loss of one H atom from adsorbed HCOOH to the Mo(110) surface, leaving HCOO* and H*, at a CH2CHCH2 precoverage of 2.7 per nm², supercell area of 1.12 nm²; RPBE//rev-vdW-DF2 (remark: not checked against measurements); reaction energy with each species adsorbed separately -1.35 eV
HCOOH* + F* -> HCOO* + HF* on Ru (0001); RPBE//rev-vdW-DF2 (remark: not checked against measurements); reaction energy with each species adsorbed separately -0.28 eV
CNC(CH3)(O)NC(ads) → CNC(CH3)NC(ads) + O(ads) on the Rh(111) surface; rev-vdW-DF2 (remark: not checked against measurements); reaction energy with each species adsorbed separately -1.44 eV
amorphous SiO2 with 4.1 OH/nm², reaction [C2H3O2]* + HfCp2Cl2 → Cl* + [C2H3O2]Hf(C5H5)2Cl (HfCp2Cl2 = dichlorobis(cyclopentadienyl)hafnium) at a full inhibitor layer of acetic acid (bound by AcOH + OH* → C2H3O2* + H2O; 3.4 per nm²), surface cell area 1.45 nm²; r²SCAN+rVV10 (remark: not checked against measurements; a spectator ligand has slipped on or left its metal; one patch of a glass that a learned potential made; the slab has a lower form); ΔE, separated reactants → adsorbed products 0.20 eV